* a regular Al-O bond near the interface of amorphous ZrO2 on amorphous Al2O3, 1.0 Å into the amorphous Al2O3 from interface 1, total charge 0, reaction: among the atoms of Al-O + HF, a step that breaks Zr-F, Zr-F, O-Al, O-H and Al-O and forms O-H, Al-F and Al-F: RPBE + transition-state theory with a kT/h prefactor (remark: one path at one site in one model; a more direct path may be much lower; an end point may not be fully relaxed; not checked against measurements) lg(k_f/s⁻¹), ZPE-corrected, at 125 °C -6.8, lg(k_f/s⁻¹), ZPE-corrected, at 400 °C 1.5, log10 k_r (s⁻¹, ZPE-corrected, T = 125 °C) -7.3, log10 k_r (s⁻¹, ZPE-corrected, T = 400 °C) 1.2
* gas-phase reaction SiF₄ + CH₃OH → SiF₃OCH₃ + HF: ωB97X-D3(BJ) ΔS_r(T = 298 K, P = 1 bar) 2.7 J/(mol K), ΔZPVE from reactants to products -5.6 kJ/mol